First-principles data

formula & space group & functional & remark & result \\
\hline
SrLa4In5 & P4/mmm & r²SCAN & - & optical reflectivity R at 450 nm 59 %; optical reflectivity R at 550 nm 62 %; optical reflectivity R at 633 nm 60 %; optical reflectivity R at 650 nm 59 % \\
Sr2NiRh3Ga4 intermetallic & P-4m2 & r²SCAN & - & Ga 4p orbital occupancy per atom 2.2; EF-referenced center of mass of the occupied Ga 4p partial DOS -2.85 eV \\
Cs3LaY2Se6 & C2/m & r2SCAN+rVV10 & - & atomic volume 33.2 Å^3/atom \\
tin vanadium chloride (SnV3Cl8) & R-3m & r2SCAN+U+rVV10 & - & effective mass of holes in the a–b plane 3.9 mₑ \\
rubidium beryllium molybdenum fluoride (RbBe2MoF8) & R-3 & r2SCAN+U & - & mean Bader charge on rubidium atoms 0.93 e; mean Bader charge on beryllium atoms 1.78 e; mean Bader charge on molybdenum atoms 2.23 e; mean Bader charge on fluorine atoms -0.84 e \\
HoB2C2 & P4/mbm & r²SCAN & - & wavelength of the dip in R(λ) 440 nm; reflectance at the dip 21 % \\
Nb4SnC2P & P-6m2 & r²SCAN & - & unscreened intraband plasma energy 4.80 eV; unscreened plasma energy (minimum over polarisation directions) 3.38 eV; first (lowest) plasmon energy 20.72 eV; solar absorptivity of the opaque material 42 %; daylight transmission at 10 nm thickness 23 %; hyperbolic spectral bandwidth Δ(ħω) 0.00 eV \\
zirconium aluminum nitride (Zr5Al3N) & P63/mcm & r²SCAN & - & Zr 4d projected DOS at the Fermi level (states/eV per Zr atom) 0.79; Al 3p projected DOS at the Fermi level (states/eV per Al atom) 0.36; N 2p projected DOS at the Fermi level (states/eV per N atom) 0.083 \\
Zr5Fe2Au intermetallic & I4/mcm & r²SCAN & - & mean Bader charge on zirconium atoms 1.12 e; mean Bader charge on iron atoms -1.72 e; mean Bader charge on gold atoms -2.16 e \\
C10H11CdNO8 & P-1 & r2SCAN+rVV10 & - & ratio of bulk modulus to shear modulus 2.78; longitudinal acoustic velocity 4.18 km s⁻¹; transverse speed of sound 2.06 km s⁻¹; average sound velocity 2.32 km s⁻¹; θ_Debye 329 K; minimum phonon thermal conductivity 1.1 W m⁻¹ K⁻¹ \\
LiNi(CO3)(SO4) & P21 & r2SCAN+U & - & average nickel spin moment with its induced spin polarisation included 1 Bohr magnetons \\
Ca2Mg3Ni2 intermetallic & C2/m & r²SCAN & - & C11 70.4 GPa; C12 31.2 GPa; C13 27.2 GPa; C22 69.2 GPa; C23 50.3 GPa; C33 71.3 GPa \\
Ca2MnVO6 & P-1 & r2SCAN+U & - & normalized volume derivative of the magnetic moment, (V/M)(dM/dV) 0.32; bulk modulus under hydrostatic loading 161 GPa \\
gadolinium tantalum oxide (GdTa4O12) & Pm & r²SCAN & - & atomic volume 13.6 Å^3/atom \\
MoFe5 & F-43m & r²SCAN & metallic, and in good metals electrons carry most of the heat & ratio of bulk modulus to shear modulus 1.74; longitudinal acoustic velocity 5.70 km s⁻¹; transverse speed of sound 3.25 km s⁻¹; average sound velocity 3.61 km s⁻¹; θ_Debye 464 K; minimum phonon thermal conductivity 1.3 W m⁻¹ K⁻¹ \\
C13H14Cl2N2O2RuS & P-1 & r2SCAN+rVV10 shifted to the HSE06 gap & - & n(589 nm) at 20° from c 1.88; refractive index at 589 nm in a direction 25° from the a axis 1.95; RI (λ = 589 nm, close to the ac-plane normal) 2.03 \\